DFT results

harmonic transition-state theory on optB88-vdW//rev-vdW-DF2 gives the reaction CH<sub>2</sub>C(C)CC(CH)CH<sub>2</sub>* + O* → CH<sub>2</sub>C(C)CC(CH)CH* + OH* on the Ru(10-15) surface (remark: the same calculation in rev-vdW-DF2 missed its lab check on barriers) a log10 of the forward reaction rate per site in s⁻¹ at unit coverages and 200 °C of -5.1, a log10 of the forward reaction rate per site in s⁻¹ at unit coverages and 300 °C of -1.9, a log10 of the forward reaction rate per site in s⁻¹ at unit coverages and 400 °C of 0.3 and a log₁₀(k_−1/s⁻¹), reverse step, per site with θ = 1 for each reacting adsorbate, T = 300 °C of 5.0.
vdW-DF2 predicts that C<sub>2</sub>H<sub>4</sub> on the bare molybdenum (110) surface (molecular adsorption, coverage 0.89 nm⁻²) (remark: the same calculation in r2SCAN+rVV10 missed its lab check; at best metastable, as a reacted form is lower in r2SCAN+rVV10) has an E<sub>slab</sub>+ads − E<sub>slab</sub> − E<sub>ads</sub>,free of -0.73 eV.
HSE06 on r2SCAN geometries predicts that an O atom (bonded to 2 Ga and 1 Zn; 3.08 Å from the defect) at an O vacancy (charge +2; the missing O was bonded to 1 In, 2 Ga and 1 Zn; nearest metals In at 2.2 Å, Zn at 2.4 Å, Ga at 2.5 Å, Ga at 2.8 Å and In at 3.1 Å) in amorphous InGaZnO<sub>4</sub> quenched at 3 K/ps (remark: such values missed their lab check; a learned potential made the glass; the sign means little, as η is near 1) has a C_Q(¹⁷O) of -6.09 MHz.
transition-state theory on rev-vdW-DF2//r2SCAN+rVV10 gives the reaction butanal → C4H7O* + H* (as an enolate) on amorphous HfO2 with 6.7 OH per nm² (1.19 nm² cell, gas at 10 Pa) (remark: this method missed its lab check on sticking probabilities; one patch of a glass that a learned potential made) an Arrhenius parameter E<sub>a</sub> for the rate constant from the adsorbed state at 250 °C of 0.74 eV, a log10 of the first-order rate constant for reaction of the adsorbed species, in s⁻¹, at 250 °C of 5.5, a log k<sub>b</sub> (base 10, backward reaction, s⁻¹) at 250 °C of 7.4 and a log10 of the forward rate per site in s⁻¹ at 250 °C, ignoring the reverse reaction of 0.8.